formula	symmetry	method	calculated E_gap [eV]
double perovskite Ba2MgWO6	Fm-3m	PBE0	5.18